Calculated properties

Si [Fd-3m], Bi substituting for Si at the vacancy-type Frank partial dislocation, Burgers vector 1/3⟨111⟩, line along ⟨110⟩, fault plane (111), core structure: 5/7 ring, with every atom fourfold, one defect per 15.4 Å of line by HSE06 on r2SCAN geometries (remark: the same calculation in r2SCAN missed its lab check) -> binding energy to the dislocation in charge state +1 (positive = attractive) 0.73 eV